Simulation summary

tetragonal spinel LiZnNbO4 (space group P4_322) by r²SCAN+rVV10 => volumetric mass density 4.99 g/cc, decomposition energy (negative if stable) 1 meV per atom, cohesive energy per atom 5.57 eV atom⁻¹
Ti4Co4Ge7 (space group I4/mmm) by DFT (r2SCAN) => volumetric mass density 7.55 g/cc, decomposition energy (negative if stable) 16 meV per atom, cohesive energy per atom 4.76 eV atom⁻¹, total density of states (TDOS) at EF 0.56 per eV per atom